With DFT (PBEsol), we obtain for substitutional Co on the Pt site (Co_Pt) (next to 3 Hf, 1 In and 8 Pt) in HfPt₄In in P2₁/m, #11 (1 in 16) a density of states within about 0.4 eV of the Fermi level of 0.468 states/eV per atom, a spin polarisation near the Fermi level of -26.36 %, a net spin moment of the cell of 1.368 μB and a largest spin moment on one atom of 1.208 μB.
With DFT (PBEsol), we obtain for substitutional Cu on the Mn site (Cu_Mn) in a sheet of Ca₂MnI₆ (1 in 4) (remark: doubtful: the moment doesn't fit the electron count, so bands are partly filled on this k-mesh) a net spin moment of the cell of 15.84 μB and a largest spin moment on one atom of 4.487 μB.
Calculations on a neutral C vacancy in La9In3C2 in P-3m1 (28-atom cell, from the pure elements) with DFT (PBEsol) yield a formation energy of 0.6 eV.
Calculations on a neutral P-site vacancy (V_P) (5-fold site) in Y₂Ni₄CuP₃ in P4̄m2, #115 (40-atom cell, from the pure elements) with DFT (PBEsol) yield a formation energy of 2.7 eV.
Calculations on Zr₂Ni₂Sn (100) in P4₂/mnm, #136 (10.5 Å film) with r2SCAN+rVV10 yield a work function of 3.7 eV.
Calculations on a neutral P-site vacancy (V_P) in CdSnPAs in P1, #1 (32-atom cell) with r2SCAN+D3(BJ) (remark: doubtful: the moment doesn't fit the electron count, so bands are partly filled on this k-mesh) yield a net spin moment of the cell of 0.833 μB and a largest spin moment on one atom of 0.091 μB.
With HSE06 hybrid DFT, we obtain for substitutional Sb on the Cd site (Sb_Cd) in zinc-blende CdSe (1 in 16) a calculated widest gap near the Fermi level of 1.249 eV and a calculated gap between filled and empty levels of 0.000 eV. As measured, undoped CdSe (sphalerite, F-43m) has a band gap of 1.7 eV (300 K, direct).
With r2SCAN+D4, we obtain for LaZnAl (100) in Imm2, #44 (9.2 Å film) a density of states within about 0.2 eV of the Fermi level of 0.639 states/eV per atom.
With PET-OMAD-S (machine-learned potential), we obtain for Ag₂AsSe₃ (100) in Imm2, #44 (9.1 Å film) a surface energy of 0.2 J/m².
With PBEsol+DMFT, we obtain for TaW₃MoN₅ in P3m1, #156 a largest lasting moment of a d shell in the paramagnet of 0.133 μB and a largest instantaneous moment of a d shell of 1.734 μB.
Calculations on substitutional Sc on the Cd site (Sc_Cd) in stannite Cu₂CdSiTe₄ in I4̄2m, #121 (1 in 4) with r2SCAN meta-GGA yield a substitution energy of -0.8 eV.
With SCAN, we obtain for a neutral Te vacancy in Sn2S3Te in P3m1 (24-atom cell, from the pure elements) (remark: doubtful: it includes the strain energy of another functional's geometry) a formation energy of 0.3 eV.
Calculations on Fe₄Pt₃Ni₇ in P4/mmm, #123 with DFT (PBEsol) yield a lattice constant a of 2.589 Å and a lattice constant c of 24.63 Å.
With r2SCAN+rVV10, we obtain for NbRh8 in I4/mmm a density of states within about 0.2 eV of the Fermi level of 1.036 states/eV per atom.
With rev-vdW-DF2, we obtain for double perovskite Ca₂AlTaO₆ (010) (5.4 Å film) an ionization energy of 5.2 eV.
With r2SCAN meta-GGA, we obtain for Li₂Cu₆ZrTiTe₈ in F4̄3m, #216 a calculated band gap of 1.3 eV.
With CAM-B3LYP, we obtain for substitutional Hf on the Lu site (Hf_Lu) in YLu₂TaO₇ in Cmcm, #63 (1 in 8) a calculated gap between filled and empty levels of 4.449 eV, a net spin moment of the cell of 1 μB and a largest spin moment on one atom of 0.158 μB.
Calculations on substitutional Sb on the Pb site (Sb_Pb) in PbCdSn₂Se₄ in P1̄, #2 (1 in 4) with HLE16 yield a calculated widest gap near the Fermi level of 0.975 eV and a calculated gap between filled and empty levels of 0.000 eV.
With r2SCAN meta-GGA, we obtain for YPd₃Au₄ (100) in I4/mmm, #139 (6.1 Å film) (remark: doubtful) a density of states within about 0.2 eV of the Fermi level of 0.347 states/eV per atom.
With M05-2X, we obtain for Sr₃Ga₃Ge₂TaO₁₄ in P321, #150 a calculated widest gap near the Fermi level of 8.831 eV and a calculated gap between filled and empty levels of 8.831 eV.
With DFT (PBEsol), we obtain for Li₁₀CuAgO₈ in C2/m, #12 a formation energy of -1.6 eV per atom.
Calculations on Mg₂Y₃ in P4/mmm, #123 with MEAM (force field) yield a volume of 28 Å³ per atom.
With r2SCAN+rVV10, we obtain for substitutional P on the N site (P_N) in LaRh₂Si₂N in I4/mmm, #139 (1 in 5) a density of states within about 0.4 eV of the Fermi level of 0.367 states/eV per atom.
Calculations on BeMg₂ZnS₄ in C2, #5 with HSE06 hybrid DFT yield a density of 2.661 g/cm³, a mean distance to the nearest neighbour of 2.237 Å, a mean distance from Zn to its 4 nearest neighbours of 2.352 Å and a mean distance from Mg to its 4 nearest neighbours of 2.441 Å.